Simulation summary

Task: estimate the DD-PBE0 on HSE06 geometries result for the Si_Hf–W_Hf center in monoclinic HfO2 (P2_1/c) (charge -1, spin 1/2, about C1 symmetry, nucleus: W with 7 O at 2.04 to 2.18 Å, part of the defect and with the most spin) (remark: transition-metal guests' couplings missed their lab check; may be spin-contaminated; much of the isotropic part may be the PAW potential's error; the PAW potential made test molecules' isotropic parts too large; the orbital term is left out, and may be large; the isotropic part lacks core polarization).
Answer: A_iso(¹⁸³W) -395 MHz

Q: What does DD-PBE0 on HSE06 geometries give for the Mg_Zn–W_In center in InGaZnO4 (P2/m) (Ga and Zn ordered in rows, charge +2, spin 1/2, on the In site with 6 O at a mean 2.19 Å, about C1 symmetry, nucleus: W with 6 O at 1.92 to 2.04 Å, part of the defect and with the most spin) (remark: transition-metal guests' couplings missed their lab check; sensitive to the k-mesh; much of the isotropic part may be the PAW potential's error; the PAW potential made test molecules' isotropic parts too large; the orbital term is left out, and may be large; the isotropic part lacks core polarization)?
A: The A_iso(¹⁸³W) is -124 MHz.

Task: estimate the HSE06 result for the W_Hf–Y_Zr center in HfZrO4 (Pc) (polar orthorhombic phase, Hf and Zr in alternate (001) planes, charge -1, spin 1, about C1 symmetry, nucleus: W with 7 O at 1.96 to 2.28 Å, part of the defect and with the most spin) (remark: transition-metal guests' couplings missed their lab check; much of the isotropic part may be the PAW potential's error; the PAW potential made test molecules' isotropic parts too large; the orbital term is left out, and may be large; the isotropic part lacks core polarization; in a test radical the isotropic part was over 25% off the all-electron value).
Answer: A_iso(¹⁸³W) -178 MHz

Q: What does DD-PBE0 on HSE06 geometries give for W on Ge's site in rutile GeO2 (P42/mnm) (charge +1, spin 1/2, about D2h symmetry, nucleus: W with 6 O at 1.92 to 1.94 Å, part of the defect and with the most spin) (remark: transition-metal guests' couplings missed their lab check; much of the isotropic part may be the PAW potential's error; the PAW potential made test molecules' isotropic parts too large; the orbital term is left out, and may be large; the isotropic part lacks core polarization)?
A: The A_iso(¹⁸³W) is -116 MHz.